Si (elemental silicon), defect pair of substitutional N and substitutional Sn, charge -1, Cs but nearly C3v symmetry, atom: the defect's N, with 3 Si as neighbours by r2SCAN => single-atom (Einstein) wavenumber (stiffest axis, with all other atoms held) 606 cm-1, single-atom (Einstein) wavenumber (middle axis, with all other atoms held) 589 cm-1, single-atom (Einstein) wavenumber (softest axis, with all other atoms held) 255 cm-1
α-quartz SiO2 (space group P3221), interstitial H next to interstitial O, charge 0, C1 symmetry, atom: the defect's O, with 1 H, 1 Si and 2 O as neighbours by r2SCAN => single-atom (Einstein) wavenumber (stiffest axis, with all other atoms held) 928 cm-1, single-atom (Einstein) wavenumber (middle axis, with all other atoms held) 401 cm-1, single-atom (Einstein) wavenumber (softest axis, with all other atoms held) 362 cm-1
β-trisilicon tetranitride (space group P63/m, hexagonal), Si self-interstitial, charge +2, C1 symmetry, atom: the defect's Si, with 4 N as neighbours by RPBE at r2SCAN's lattice => single-atom (Einstein) wavenumber (stiffest axis, with all other atoms held) 273 cm-1
monoclinic HfO2 (space group P21/c), Al on Hf's site, charge -1, C1 symmetry, atom: the defect's Al, with 6 O as neighbours by RPBE at r2SCAN's lattice => single-atom (Einstein) wavenumber (stiffest axis, with all other atoms held) 391 cm-1